We ran revTPSS on ordered Ga0.5Al0.5As (space group P3m1, #156) and found that its average volume per atom is 22.9 Å³ per atom.
When rhombohedral Al4C3 (space group R-3m) (+0.5% biaxial strain in the (0001) plane) is calculated with DFT-PBE, the E(ε) − E(0) is 0.734 meV/atom and the average in-plane stress (tensile positive) is 2.047 GPa.
When AlRu2W (space group Fm-3m, #225) is calculated with DFT-PBE, the average volume per atom is 14.5 Å³ per atom.
We ran PET-MAD-S 1.6 (machine-learned potential) on W2Mo (space group I4/mmm) (remark: without LO-TO splitting) and found that its highest-frequency Γ mode without LO–TO splitting is 234 cm-1.
We ran DFT-PBE on PtAg (space group P4/mmm, #123) and found that its average volume per atom is 16.6 Å³ per atom.
When Li2K2TeS (space group Imma, #74) is calculated with PET-OMAD-S (machine-learned potential), the formation energy from the elements is -1.14 eV/atom.
We ran DFT (LDA) on AuScGe (space group P63mc, #186) and found that its computed Eg is 0.00 eV.
We ran AM05 on TaSiC2 (space group P-4m2, #115) and found that its mean density of states in a window of roughly ±0.2 eV centred on EF is 0.513 states/eV per atom and its average Fermi velocity is 4.051 10⁵ m/s.